Calculations on YSc3Al2N6 (space group P3m1) (P3m1 order with 25% unlike pairs) with r²SCAN yield a V/N of 11 Å^3/atom. With HSE, we obtain for rhombohedral AlGa2GdO6 (space group No. 146) (under uniaxial strain of +1.5% in the [0001] direction) a theoretical energy gap of 5.1 eV. Calculations on monoclinic Nb5TaC5 (space group No. 8) with GGA-PBEsol yield a theoretical energy gap of 0.0 eV. With DFT-LDA, we obtain for monoclinic PtZrSe4 (space group No. 13) (+0.5% (100) biaxial strain) a theoretical energy gap of 0.2 eV. With GGA-PBEsol, we obtain for hexagonal NbTaC2 (space group No. 187) a formation enthalpy of -0.4 eV per atom. With DFT-LDA, we obtain for monoclinic Co2VTiSi2 (space group No. 11) (+1% (001) biaxial strain) a maximum first-shell bond length around cobalt of 2.297 Å and an ε_⊥ (normal to the (001) plane) of -0.762 %. Calculations on trigonal NbLiO3 (+0.75% (0001) biaxial strain) with GGA-PBE (remark: doubtful) yield a CBM effective mass of 1.13 m_0. Calculations on Ag2PbSnTe4 (space group I-4) (-0.8% biaxial strain in the (001) plane) with PET-OMAD-S (machine-learned potential) yield a V/N of 36 Å^3/atom. With DFT-LDA, we obtain for GaBAsSb (space group R3m) (at 7.5 GPa) a V/N of 17 Å^3/atom. Calculations on KScHf2O6 (space group Amm2) with GGA-PBEsol yield a V/N of 14 Å^3/atom. Calculations on cubic WNiPb2O6 (space group No. 225) (uniaxial strain ∥ [001]: +2%, transverse dimensions constant) with MACE-MPA-0 (machine-learned potential) yield an energy relative to the unstrained structure of 3.361 meV/atom and a uniaxial normal stress (compression negative) of 3.973 GPa. With GGA-PBEsol, we obtain for an ultrathin sheet of ZnCdBr4 (in the CdZnCl4 lattice) an E_vac − E_VBM of 6.6 eV. Calculations on Sr3Si2Sb4 (space group C2/c) with PBEsol+D3 (remark: doubtful) yield a CBM effective mass of 0.46 m_0. Calculations on monoclinic GeSi2O6 (space group No. 5) (+3% [010]/[100] shear strain) with GGA-PBEsol yield an energy relative to the unstrained structure of 0.961 meV/atom and a τ_shear of 0.784 GPa. With RPBE+D3, we obtain for an ultrathin sheet of BiSb3Te6 (ε_biax = +3% in plane) a hole eff. mass (directional harmonic avg.) of 0.607 m_0. Calculations on CuSbSe2 (space group R3m) (at 1 GPa) with MACE-MPA-0 (machine-learned potential) yield a V/N of 26 Å^3/atom. With r²SCAN, we obtain for orthorhombic Al2In2AsSb3 (space group No. 44) (at 2 GPa) a cell length a of 5.683 Å, a b of 5.778 Å, a unit-cell parameter c of 11.76 Å, a mass density of 6.224 g/cc, a mean nearest-neighbour (NN) spacing of 2.730 Å and a minimum distance from Sb to its nearest neighbors of 2.740 Å. Calculations on trigonal Hg2CdTe3 (space group No. 156) with WC yield a V/N of 35 Å^3/atom. Calculations on trigonal GaIn3Te2Se2 (space group No. 156) (under uniaxial strain of -0.5% in the [1-100] direction) with PBE+D3(BJ) yield a V/N of 31 Å^3/atom. With PBE+D3(BJ), we obtain for trigonal TaWS3Se (space group No. 156) a V/N of 19 Å^3/atom. With PBE+D3(BJ), we obtain for monoclinic Sn4S6TeSe (space group No. 6) a cell length a of 6.501 Å, a b of 3.706 Å, a unit-cell parameter c of 12.07 Å, a mass density of 4.989 g/cc, a mean nearest-neighbour (NN) spacing of 2.626 Å and a conventional unit-cell parameter β of 91.07 deg. Calculations on tetragonal SnOS (space group No. 129) with PBEsol+U yield a V/N of 16 Å^3/atom. Calculations on orthorhombic CdMg3N2I2 (space group No. 35) (under uniaxial strain of +1.6% in the [010] direction) with PBE+D3 yield a V/N of 23 Å^3/atom. Calculations on cinnabar HgTe with PET-OMat-S+D3(BJ) (machine-learned potential) yield a softest optical mode frequency at q = 0 (negative if unstable) of 27.43 cm-1. Calculations on an ultrathin sheet of SnZrS4 (in the ZrSnSe4 lattice) with DFT-LDA yield an electron affinity (EA) of 6.5 eV. Calculations on SrI2 (space group Fm-3m) (-1.5% biaxial strain in the (001) plane) with r²SCAN yield a theoretical minimum direct energy gap of 3.481 eV. With SevenNet-0+D3(BJ) (machine-learned potential), we obtain for tetragonal Ga3Rb (space group No. 119) (-1.2% (100) biaxial strain) an energy relative to the unstrained structure of 1.037 meV/atom and an avg. in-plane stress (+ = tension) of -0.567 GPa. Calculations on tetragonal Ni3Co3Fe2 (space group No. 115) with MACE-MPA-0 (machine-learned potential) yield a V/N of 11 Å^3/atom. Calculations on an ultrathin sheet of Sb2S3 with PBE0@PBE yield an electron affinity (EA) of 3.6 eV. In experiments on unstrained GaN (cubic, F-43m), the band gap is 3.3 eV. With GW (G0W0@PBE), we obtain for zinc-blende GaN (space group No. 216) (under uniaxial strain of +2.4% in the [001] direction) a theoretical energy gap of 2.3 eV. Calculations on trigonal ReSnS3Se (space group No. 156) (at 1.5 GPa) with rVV10 yield a cell length a of 3.608 Å, a unit-cell parameter c of 11.35 Å, a mass density of 6.229 g/cc, a mean nearest-neighbour (NN) spacing of 2.541 Å, a minimum distance from Sn to its nearest neighbors of 2.585 Å and a maximum first-shell bond length around tin of 2.691 Å. Calculations on Mn2PtPd5 (space group P4/mmm) (+0.8% biaxial strain in the (110) plane) with GGA-PBEsol yield a cell length a of 3.851 Å, a unit-cell parameter c of 7.783 Å, a mass density of 12.04 g/cc, a mean nearest-neighbour (NN) spacing of 2.704 Å, a minimum distance from Pt to its nearest neighbors of 2.704 Å and a maximum first-shell bond length around platinum of 2.743 Å.